DFT results

Mg<sub>4</sub>PdBi(0 0 1) surface [C2/c], t<sub>film</sub> = 5.3 Å by TM -> theoretical E<sub>g</sub> 0.00 eV
TaIr [P4/mmm] by hybrid DFT (HSE06) -> theoretical E<sub>g</sub> 0.00 eV
HfZrSi<sub>4</sub> [P-1] by hybrid DFT (HSE06) -> theoretical E<sub>g</sub> 0.00 eV
SrTaIr(1 0 0) surface [P4/nmm], t<sub>film</sub> = 9.0 Å by DFT (r2SCAN) -> theoretical E<sub>g</sub> 0.00 eV
InSbSnS(11-20) surface [R3m], t<sub>film</sub> = 7.1 Å by HLE16 -> theoretical E<sub>g</sub> 0.92 eV
Sr2MgBi2 [Cmc21] by DD-r2SCANH -> theoretical E<sub>g</sub> 1.21 eV
CsYbI<sub>3</sub>(0 0 1) surface [Pnma], t<sub>film</sub> = 8.3 Å by DFT (r2SCAN) (remark: doubtful) -> theoretical E<sub>g</sub> 1.26 eV
TaTi2Sn2Se10 [C2/m] by HSE06+D3(BJ) -> theoretical E<sub>g</sub> 0.00 eV